Relaxed structures from a DFT study of As on Ge's site next to a vacancy of Ge in Ge (Fd-3m)

They can include metastable forms and reference structures, such as a clean host or a free molecule. Learned potentials proposed many of the starting structures, and made any amorphous part.

A periodic cell (AsGe254, charge -2, net moment 1 μB), relaxed in r2SCAN:
255
Lattice="-11.352 11.352 11.352 11.352 -11.352 11.352 11.352 11.352 -11.352" pbc="T T T"
Ge 12.762 9.935 -9.929
Ge 14.186 8.514 -8.514
Ge 11.333 11.359 -8.522
Ge 12.769 7.093 -7.09
Ge 9.911 9.938 -7.104
Ge 8.512 5.681 -5.679
Ge 14.189 5.674 -5.665
Ge 11.34 8.519 -5.682
Ge 8.449 11.373 -5.742
Ge 7.106 4.256 -4.25
Ge 9.936 7.092 -4.255
Ge 7.088 9.936 -4.281
Ge 12.766 9.927 -4.256
Ge 9.899 12.765 -4.294
Ge 7.074 15.596 -4.291
Ge 12.79 4.241 -4.234
Ge 5.673 11.354 -2.854
Ge 11.332 11.353 -2.858
Ge 8.502 14.19 -2.858
Ge 2.834 2.834 -2.833
Ge 8.534 2.838 -2.826
Ge 14.215 2.846 -2.786
Ge 19.841 2.82 -2.814
Ge 5.676 5.677 -2.841
Ge 11.361 5.672 -2.834
Ge 17.012 5.662 -2.816
Ge 8.509 8.519 -2.85
Ge 14.188 8.503 -2.834
Ge 5.678 17.023 -2.85
Ge 7.104 1.417 -1.416
Ge 18.379 1.488 -1.351
Ge 9.966 4.245 -1.398
Ge 4.257 4.257 -1.42
Ge 7.101 7.093 -1.423
Ge 12.784 7.073 -1.4
Ge 4.26 9.933 -1.427
Ge 9.931 9.93 -1.424
Ge 1.424 12.77 -1.425
Ge 7.092 12.77 -1.428
Ge 4.257 15.608 -1.424
Ge 1.416 18.451 -1.414
Ge 12.91 1.374 -1.3
Ge 15.699 4.186 -1.348
Ge 2.832 0 0.001
Ge 8.529 0.002 0.003
Ge 5.678 2.838 -0.001
Ge 11.409 2.82 0.017
Ge 14.221 5.632 -0.003
Ge 2.833 5.677 -0.002
Ge 8.525 5.671 -0.002
Ge -0.001 8.514 0.001
Ge 5.677 8.513 -0.003
Ge 11.357 8.51 -0.005
Ge 2.842 11.351 -0.002
Ge 8.512 11.352 -0.005
Ge 0.005 14.186 -0.001
Ge 5.677 14.19 -0.003
Ge 2.839 17.027 -0.001
Ge 16.782 2.576 0.241
Ge 14.487 0.145 0.272
Ge 18.373 4.183 1.328
Ge 12.849 -1.376 1.381
Ge 18.387 -1.373 1.435
Ge 4.255 1.42 1.418
Ge 9.957 1.417 1.422
Ge 21.25 1.416 1.413
Ge 1.409 4.256 1.416
Ge 7.1 4.256 1.418
Ge 4.255 7.095 1.418
Ge 9.937 7.095 1.42
Ge 15.61 7.081 1.418
Ge 1.421 9.934 1.418
Ge 7.093 9.934 1.419
Ge -1.417 12.769 1.421
Ge 4.258 12.772 1.42
Ge 9.93 12.771 1.417
Ge 1.419 15.61 1.421
Ge 12.8 4.247 1.476
Ge 16.751 0.145 2.54
As 14.319 2.711 2.709
Ge 8.527 -2.832 2.838
Ge 19.836 -2.815 2.819
Ge 5.678 0 2.833
Ge 11.398 0 2.823
Ge 2.832 2.839 2.837
Ge 8.525 2.835 2.832
Ge 19.812 2.845 2.813
Ge 17.03 5.632 2.807
Ge -0.012 5.674 2.838
Ge 5.677 5.675 2.837
Ge 11.356 5.681 2.85
Ge 2.837 8.514 2.841
Ge 8.515 8.514 2.839
Ge 0.002 11.35 2.843
Ge 5.674 11.351 2.843
Ge -2.835 14.19 2.841
Ge 2.839 14.191 2.843
Ge 8.509 14.186 2.842
Ge -0.005 17.032 2.837
Ge 14.178 -2.832 2.851
Ge 18.326 1.372 4.117
Ge 9.958 -1.404 4.248
Ge 15.649 -1.377 4.18
Ge 12.792 1.475 4.236
Ge -1.444 4.241 4.238
Ge 15.552 4.247 4.228
Ge 7.103 -4.252 4.258
Ge 18.443 -4.246 4.253
Ge 4.258 -1.418 4.254
Ge 1.409 1.416 4.253
Ge 7.1 1.418 4.251
Ge 4.254 4.258 4.257
Ge 9.929 4.264 4.26
Ge 1.413 7.093 4.259
Ge 7.09 7.099 4.26
Ge 12.765 7.111 4.263
Ge -1.42 9.927 4.261
Ge 4.253 9.934 4.265
Ge 9.928 9.941 4.26
Ge -4.246 12.769 4.268
Ge 1.422 12.768 4.267
Ge 7.089 12.773 4.267
Ge -1.415 15.608 4.264
Ge 4.26 15.608 4.267
Ge 14.205 -0.001 5.63
Ge 17.011 2.819 5.619
Ge 8.509 -5.68 5.682
Ge 14.187 -5.681 5.68
Ge 5.675 -2.837 5.676
Ge 11.355 -2.842 5.672
Ge 17.008 -2.82 5.651
Ge 2.833 -0.002 5.674
Ge 8.521 -0.001 5.67
Ge -0.014 2.84 5.666
Ge 5.677 2.834 5.67
Ge 11.353 2.849 5.675
Ge -2.842 5.671 5.667
Ge 2.838 5.68 5.681
Ge 8.51 5.679 5.678
Ge 14.178 5.681 5.672
Ge -5.671 8.509 5.671
Ge 0.006 8.519 5.687
Ge 5.677 8.518 5.684
Ge 11.347 8.524 5.68
Ge -2.818 11.353 5.695
Ge 2.846 11.359 5.694
Ge 8.511 11.353 5.685
Ge -5.671 14.19 5.681
Ge 0.009 14.192 5.689
Ge 5.672 14.188 5.695
Ge 7.094 -7.093 7.112
Ge 12.769 -7.097 7.098
Ge 4.266 -4.262 7.101
Ge 9.934 -4.255 7.093
Ge 15.613 -4.252 7.084
Ge 7.1 -1.418 7.091
Ge 12.78 -1.404 7.07
Ge 4.255 1.417 7.092
Ge 9.938 1.42 7.09
Ge 15.606 1.417 7.071
Ge 1.411 4.256 7.09
Ge 7.092 4.254 7.093
Ge 12.768 4.264 7.099
Ge -1.422 7.092 7.092
Ge 4.253 7.104 7.107
Ge 9.929 7.099 7.098
Ge -4.252 9.93 7.096
Ge 1.428 9.938 7.117
Ge 7.086 9.942 7.108
Ge -7.094 12.771 7.098
Ge -1.383 12.765 7.129
Ge 4.263 12.769 7.129
Ge 11.345 -5.68 8.518
Ge 8.512 -2.839 8.515
Ge 14.189 -2.832 8.501
Ge 5.676 -0.002 8.512
Ge 11.358 -0.001 8.506
Ge 2.835 2.838 8.511
Ge 8.516 2.837 8.511
Ge 14.195 2.835 8.503
Ge 0.003 5.681 8.516
Ge 5.677 5.672 8.511
Ge 11.35 5.679 8.518
Ge -2.826 8.519 8.519
Ge 2.857 8.537 8.543
Ge 8.511 8.515 8.516
Ge -5.672 11.352 8.516
Ge 11.343 11.353 8.517
Ge 0.066 11.373 8.578
Ge 5.693 11.356 8.553
Ge 12.761 -9.931 9.939
Ge 9.916 -7.093 9.934
Ge 7.098 -4.264 9.929
Ge 12.77 -4.252 9.925
Ge 4.258 -1.424 9.932
Ge 9.937 -1.418 9.928
Ge 1.408 1.417 9.921
Ge 7.096 1.418 9.932
Ge -1.426 4.256 9.922
Ge 4.253 4.259 9.933
Ge 9.935 4.254 9.936
Ge -4.254 7.093 9.927
Ge 1.423 7.106 9.937
Ge 7.095 7.086 9.932
Ge -7.096 9.934 9.934
Ge -1.395 9.936 9.94
Ge 9.918 9.943 9.942
Ge 4.243 9.978 9.992
Ge 2.835 -0.001 11.345
Ge -0.005 2.838 11.346
Ge 5.692 8.517 11.337
Ge 8.473 11.355 11.336
Ge 11.332 -8.516 11.356
Ge 8.489 -5.692 11.367
Ge 5.676 -2.847 11.351
Ge 8.516 -0.002 11.352
Ge 5.677 2.839 11.35
Ge -2.835 5.678 11.352
Ge 2.842 5.684 11.356
Ge 8.516 5.672 11.351
Ge -5.673 8.513 11.35
Ge 0.026 8.533 11.371
Ge 11.343 8.518 11.351
Ge 9.925 -4.263 12.762
Ge 1.419 -1.42 12.77
Ge 7.095 -1.424 12.77
Ge 4.258 1.419 12.769
Ge -4.256 4.258 12.77
Ge 1.418 4.259 12.766
Ge 7.094 4.259 12.775
Ge -7.094 7.095 12.772
Ge -1.408 7.101 12.767
Ge 4.258 7.115 12.77
Ge 9.92 7.104 12.775
Ge -4.249 9.934 12.768
Ge 2.843 -2.841 14.184
Ge 8.509 -2.849 14.192
Ge 0 0 14.189
Ge 5.682 -0.001 14.193
Ge 2.839 2.839 14.189
Ge -5.674 5.677 14.194
Ge -0.004 5.671 14.192
Ge 5.671 5.684 14.186
Ge 7.076 -4.28 15.595
Ge 4.258 -1.42 15.609
Ge 1.419 1.421 15.609
Ge -1.423 4.255 15.611
Ge 4.261 4.259 15.609
Ge 1.422 7.086 15.606
Ge 2.839 0 17.028
Ge -0.004 2.834 17.032
Ge 4.256 -4.257 18.442
Ge 1.415 -1.411 18.452
Ge -1.429 1.428 18.457
Ge 2.836 -2.838 19.865
